BeMnMoNb<sub>3</sub>Si<sub>2</sub> in C2/m, #12 / r²SCAN / average vacancy-set energy 2.64 eV
GaLiMg<sub>2</sub>Te<sub>4</sub> in I-42m, #121 / r2SCAN+rVV10 / average volume per atom 31.6 Å3/atom
CuNbORb<sub>2</sub>Te<sub>3</sub> in P2<sub>1</sub>/c, #14, antimony incorporated on the tellurium sublattice (SbTe) / the study of a defect (r2SCAN, against HSE06's band edges, with one trapped carrier's self-interaction removed) / dopant formation energy ΔE<sub>f</sub> at E<sub>F</sub> = E<sub>VBM</sub> + E<sub>g</sub>/2 1.37 eV
FGaH<sub>2</sub>O<sub>2</sub> in Cc, #9 / r²SCAN / mass per unit volume 4.02 g/cc / E<sub>hull</sub> (compound itself excluded from the hull) 28 meV per atom / cohesive energy 4.09 eV per atom
AlLaO<sub>6</sub>SrTi in Pmmm, #47, (100) surface / r²SCAN / surface energy 1.45 J m⁻²
Hf2Hg in I4/mmm / r²SCAN / bulk modulus 123 GPa
Al<sub>13</sub>Mo<sub>5</sub> in C2/m, #12, (115) surface / r²SCAN / surface energy 1.73 J m⁻²
Mn3Co in P4/mmm, (110) surface / r²SCAN / surface energy 1.89 J m⁻²